Calculated properties

crystal & functional & remark & result \\
\hline
gas-phase reaction ZnH(OSiMe3) → Zn + SiMe3(OH) & PBE0-D3(BJ) & not checked against measurements & enthalpy change of the reaction at 298 K 46.4 kJ mol⁻¹; reaction entropy at 298 K and 1 bar 108 J/(mol K) \\
the gas-phase protolysis TaCl5 + H2O2 → Ta(OOH)Cl4 + HCl & ωB97M-V//ωB97X-D3(BJ) & this method missed its lab check on transition metals' reaction enthalpies & ΔH of reaction at 298 K -22.5 kJ mol⁻¹; ΔG_rxn (100 °C, 1 bar) -18.3 kJ mol⁻¹; ΔG_rxn (200 °C, 1 bar) -17.4 kJ mol⁻¹; ΔG_rxn (300 °C, 1 bar) -16.7 kJ mol⁻¹; ΔG_rxn (400 °C, 1 bar) -16.0 kJ mol⁻¹ \\
gas-phase oxidative addition Ir(C2H4)Cp + NH3 → IrH(C2H4)(NH2)Cp & r2SCAN-D4//ωB97X-D3(BJ) & the same calculation in ωB97M-V missed its lab check on transition metals' reaction enthalpies & ΔH of reaction at 298 K -82.2 kJ mol⁻¹ \\
the gas-phase oxidative addition W(CO)5 + HI → WHI(CO)5 & ωB97M-V//ωB97X-D3(BJ) & this method missed its lab check on transition metals' reaction enthalpies & ΔH of reaction at 298 K -149.6 kJ mol⁻¹; ΔG_rxn (100 °C, 1 bar) -96.8 kJ mol⁻¹; ΔG_rxn (200 °C, 1 bar) -82.3 kJ mol⁻¹; ΔG_rxn (300 °C, 1 bar) -67.8 kJ mol⁻¹; ΔG_rxn (400 °C, 1 bar) -53.4 kJ mol⁻¹ \\